{"compound": "Cr2MnGeS6", "space_group": "R3, no. 146", "system": "R3 ordering, 25% unlike pairs", "method": "PBEsol+DMFT", "maximum long-time d-shell magnetic moment in the paramagnetic phase [μB]": 4.281, "maximum equal-time d-shell moment [μB]": 4.350}
{"compound": "post-perovskite iron(III) oxide", "system": "ε_biax = -2.4% in the (001) plane, all other strains zero", "method": "PBEsol+DMFT", "maximum long-time d-shell magnetic moment in the paramagnetic phase [μB]": 4.716, "maximum equal-time d-shell moment [μB]": 4.742}
{"compound": "Sn4NiMn", "space_group": "P4/mmm, no. 123", "method": "PBEsol+DMFT", "remark": "not the ground state", "maximum long-time d-shell magnetic moment in the paramagnetic phase [μB]": 3.284, "maximum equal-time d-shell moment [μB]": 3.464}
{"compound": "MnFe4Co4Ni", "space_group": "P4mm", "system": "-1.5% uniaxial strain along [110]", "method": "PBEsol+DMFT", "maximum long-time d-shell magnetic moment in the paramagnetic phase [μB]": 1.684, "maximum equal-time d-shell moment [μB]": 2.328, "quasiparticle mass enhancement": 2.646}
{"compound": "Pt2MnZr", "space_group": "P4/mmm, no. 123", "method": "PBEsol+DMFT", "maximum long-time d-shell magnetic moment in the paramagnetic phase [μB]": 2.997, "maximum equal-time d-shell moment [μB]": 3.289}
{"compound": "Fe2PbCl6", "space_group": "P-31m, no. 162", "method": "PBEsol+DMFT", "maximum long-time d-shell magnetic moment in the paramagnetic phase [μB]": 3.865, "maximum equal-time d-shell moment [μB]": 3.884}
{"compound": "CoPdNi3", "space_group": "Imm2", "method": "PBEsol+DMFT", "maximum long-time d-shell magnetic moment in the paramagnetic phase [μB]": 1.531, "maximum equal-time d-shell moment [μB]": 1.851, "quasiparticle mass enhancement": 3.213}
{"compound": "CuSe (copper(II) selenide)", "space_group": "I4/m, no. 87", "system": "lattice fixed to that of AuSe", "method": "PBEsol+DMFT", "maximum long-time d-shell magnetic moment in the paramagnetic phase [μB]": 0.008, "maximum equal-time d-shell moment [μB]": 0.416, "quasiparticle mass enhancement": 1.008}
{"compound": "Ni2YP2", "space_group": "Fddd, no. 70", "method": "PBEsol+DMFT", "maximum long-time d-shell magnetic moment in the paramagnetic phase [μB]": 0.032, "maximum equal-time d-shell moment [μB]": 0.978, "quasiparticle mass enhancement": 1.119}
{"compound": "Ca2MnBr6", "space_group": "R-3", "method": "PBEsol+DMFT", "maximum long-time d-shell magnetic moment in the paramagnetic phase [μB]": 4.875, "maximum equal-time d-shell moment [μB]": 4.887}
{"compound": "AlNb2C", "space_group": "P6_3/mmc, no. 194", "system": "lattice fixed to that of Zr2AlC", "method": "PBEsol+DMFT", "maximum long-time d-shell magnetic moment in the paramagnetic phase [μB]": 0.066, "maximum equal-time d-shell moment [μB]": 1.713, "quasiparticle mass enhancement": 1.094}
{"compound": "Mn2Cu9Sb", "space_group": "P4/mmm", "system": "on the lattice of Mn2Ni9Sb", "method": "PBEsol+DMFT", "maximum long-time d-shell magnetic moment in the paramagnetic phase [μB]": 3.418, "maximum equal-time d-shell moment [μB]": 3.562}